compound; system; method; remark; result
t-phase HfO2 (space group P42/nmc); clamped to the polar phase's (011) plane at -1% biaxial strain, in its own lowest orientation; r²SCAN+rVV10; the tetragonal cell is distorted, and is tetragonal only on average; "Hf effective coordination number 6.4; mean interatomic distance from Hf to its bonded neighbors 2.128 Å; O effective coordination number 3.2; mean interatomic distance from O to its bonded neighbors 2.129 Å"
Hf-alloyed SrTiO3 perovskite with 7 Hf on the Ti sublattice per 8 formula units; one quasi-random cell, stress-free, space group P-1; r²SCAN+rVV10; not checked against measurements; "effective coordination number (ECoN) of Hf 6; maximum displacement d_max of Hf from its ideal site 0.00 Å; ⟨Ti–X⟩ bond length 1.987 Å; shortest Ti bond length 1.985 Å; effective coordination number (ECoN) of Ti 6; maximum displacement d_max of Ti from its ideal site 0.00 Å"
noncentrosymmetric orthorhombic Pca2₁ polymorph of Hf0.5Zr0.5O2; clamped to the polar phase's (001) plane at 0% biaxial strain, in its own lowest orientation, one quasi-random Hf16Zr16O64 cell; r²SCAN+rVV10; -; "Hf effective coordination number 6.8; mean interatomic distance from Hf to its bonded neighbors 2.133 Å; Zr effective coordination number 6.8; mean interatomic distance from Zr to its bonded neighbors 2.145 Å; O effective coordination number 3.4; mean interatomic distance from O to its bonded neighbors 2.138 Å"
tetragonal (P42/nmc) Hf0.25Zr0.75O2 with uncompensated vacancies on 4.69% of the O sites; stress-free, one quasi-random Zr24Hf8O61 cell; r²SCAN+rVV10; -; "Hf effective coordination number 6.6; mean interatomic distance from Hf to its bonded neighbors 2.138 Å; Zr effective coordination number 6.4; mean interatomic distance from Zr to its bonded neighbors 2.156 Å; O effective coordination number 3.4; mean interatomic distance from O to its bonded neighbors 2.150 Å"
monoclinic (P21/c) Hf0.5Zr0.5O2 with uncompensated vacancies on 3.12% of the O sites; clamped to the polar phase's (001) plane at 0% biaxial strain, in its own lowest orientation, one quasi-random Hf16Zr16O62 cell; r²SCAN+rVV10; -; "Hf effective coordination number 6.8; mean interatomic distance from Hf to its bonded neighbors 2.127 Å; Zr effective coordination number 6.3; mean interatomic distance from Zr to its bonded neighbors 2.137 Å; O effective coordination number 3.4; mean interatomic distance from O to its bonded neighbors 2.132 Å"
sub-stoichiometric tetragonal Hf0.25Zr0.75O2 (P42/nmc) with 6.25% uncompensated vacancies on O sites; stress-free, one quasi-random Zr24Hf8O60 cell; r²SCAN+rVV10; -; "Hf effective coordination number 6.5; mean interatomic distance from Hf to its bonded neighbors 2.136 Å; Zr effective coordination number 6.3; mean interatomic distance from Zr to its bonded neighbors 2.155 Å; O effective coordination number 3.4; mean interatomic distance from O to its bonded neighbors 2.150 Å"
anatase TiO2 with 1 Hf for Ti in 8 formula units; (001) film at +2% biaxial strain, space group P2; r²SCAN+rVV10; not checked against measurements; "effective coordination number (ECoN) of Hf 6; maximum displacement d_max of Hf from its ideal site 0.02 Å; maximum displacement d_max of O from its ideal site 0.13 Å"
sub-stoichiometric tetragonal HfO2 (P42/nmc) with 4.69% uncompensated vacancies on O sites; stress-free, Hf32O61 cell; r²SCAN+rVV10; -; "Hf effective coordination number 6.3; mean interatomic distance from Hf to its bonded neighbors 2.136 Å; O effective coordination number 3.3; mean interatomic distance from O to its bonded neighbors 2.136 Å"
wurtzite Al0.75Sc0.25N with Zn on 2.08% of the cation sites and Hf on 2.08% of the cation sites; stress-free, one quasi-random Al34Sc12HfZnN48 cell; r²SCAN+rVV10; -; "Hf effective coordination number 4.0; mean interatomic distance from Hf to its bonded neighbors 2.053 Å; N effective coordination number 3.8; mean interatomic distance from N to its bonded neighbors 1.934 Å"
N-substituted t-phase HfO2 (space group P42/nmc), 9.38% of anion sites N, 4.69% of O sites vacant for charge compensation; stress-free, Hf32O55N6 cell; r²SCAN+rVV10; -; "Hf effective coordination number 6.6; mean interatomic distance from Hf to its bonded neighbors 2.144 Å; N effective coordination number 3.9; mean interatomic distance from N to its bonded neighbors 2.158 Å; O effective coordination number 3.5; mean interatomic distance from O to its bonded neighbors 2.144 Å"
polar orthorhombic (Pca21) HfO2 with uncompensated vacancies on 1.56% of the O sites; (111) film at +2% biaxial strain, Hf32O63 cell; r²SCAN+rVV10; -; "Hf effective coordination number 6.6; mean interatomic distance from Hf to its bonded neighbors 2.140 Å; O effective coordination number 3.4; mean interatomic distance from O to its bonded neighbors 2.140 Å"
monoclinic Hf0.5Zr0.5O2, space group P21/c, anion-doped with nitrogen (3.12% of anion sites) and containing 1.56% compensating oxygen vacancies; stress-free, one quasi-random Hf16Zr16O61N2 cell; r²SCAN+rVV10; -; "Hf effective coordination number 6.6; mean interatomic distance from Hf to its bonded neighbors 2.126 Å; Zr effective coordination number 6.7; mean interatomic distance from Zr to its bonded neighbors 2.142 Å; O effective coordination number 3.4; mean interatomic distance from O to its bonded neighbors 2.134 Å"
monoclinic (P21/c) Hf0.5Zr0.5O2 with Se on 3.12% of the anion sites; stress-free, one quasi-random Hf16Zr16O62Se2 cell; r²SCAN+rVV10; -; "Hf effective coordination number 6.7; mean interatomic distance from Hf to its bonded neighbors 2.137 Å; Zr effective coordination number 6.5; mean interatomic distance from Zr to its bonded neighbors 2.152 Å; O effective coordination number 3.4; mean interatomic distance from O to its bonded neighbors 2.142 Å"
Hf0.25Zr0.75O2, orthorhombic Pbca, antipolar, V_O site fraction 1.56%, uncompensated; stress-free, one quasi-random Zr24Hf8O63 cell; r²SCAN+rVV10; -; "Hf effective coordination number 6.9; mean interatomic distance from Hf to its bonded neighbors 2.136 Å; Zr effective coordination number 6.7; mean interatomic distance from Zr to its bonded neighbors 2.147 Å; O effective coordination number 3.4; mean interatomic distance from O to its bonded neighbors 2.142 Å"